First-principles data

| compound | system | method | remark | defect binding energy (positive if binding is favorable) relative to F_i placed 6.5 Å inside the Si, with the Fermi energy at the VBM of Si [eV] | energy required to move the bound F to an interstitial site 6.5 Å into the Si when the Fermi level lies at mid-gap of Si [eV] | Eb (relative to F_i at 6.5 Å depth in Si, EF = EC of Si, positive if bound) [eV] |
|---|---|---|---|---|---|---|
| an O vacancy with added F near the interface of HfO2/SiO2 on Si(001) | 0.1 Å into the amorphous SiO2 from interface 1, the upper (001) face of Si against SiO2 | r2SCAN | one site in one model; not checked against measurements | 1.39 | 1.39 | 1.42 |